| crystal | system | method | remark | result |
|---|---|---|---|---|
| half-monolayer (2×1) phase of O in triply coordinated sites on Mo(110) | C atom (in C3H7Cl2Si; bonded to 2 H, C and Si) of reacted Si(nPr)Cl3 (split into C3H7Cl2Si (on O) and Cl (on Mo)), surface concentration Γ = 0.89 nm⁻² | r²SCAN+rVV10 | other products may be lower | length of the shortest carbon–hydrogen bond 1.09 Å; longest C–H bond 1.10 Å; bond length d(C-C) 1.53 Å; C–Si bond length 1.85 Å; height along the surface normal, measured from the adsorbate-free slab's topmost heavy atom 2.7 Å |
| α-cristobalite SiO2(101) with 4.9 single silanols per nm² | C atom (bonded to 3 H and C; one of 3 alike) of intact adsorbed AlEt3, coverage 0.61 per nm² | r²SCAN+rVV10 | - | length of the shortest carbon–hydrogen bond 1.09 Å; longest C–H bond 1.10 Å; bond length d(C-C) 1.54 Å; height along the surface normal, measured from the adsorbate-free slab's topmost heavy atom 1.3 Å |
| bare Ru(0001) slab | C atom (in C2H5Zn; bonded to 3 H and C) of the adsorbed product of the step ZnEt2 → ZnEt* + Et*, surface concentration Γ = 0.99 nm⁻² | r²SCAN+rVV10 | the product may have lower forms | length of the shortest carbon–hydrogen bond 1.09 Å; longest C–H bond 1.10 Å; bond length d(C-C) 1.53 Å; height along the surface normal, measured from the adsorbate-free slab's topmost heavy atom 4.2 Å |
| hydroxylated (-111) face of monoclinic-phase HfO2 bearing 2.3 terminal and 2.3 bridging OH groups per square nanometer | C atom (in C6H18N3Zr; bonded to 3 H and N; one of 6 alike) of the adsorbed product of the step O-H* + Zr(NMe2)4 → O-Zr(NMe2)3* + HNMe2, surface concentration Γ = 0.76 nm⁻² | r²SCAN+rVV10 | the product may have lower forms | length of the shortest carbon–hydrogen bond 1.09 Å; longest C–H bond 1.10 Å; C–N bond length 1.46 Å; height along the surface normal, measured from the adsorbate-free slab's topmost heavy atom 3.4 Å |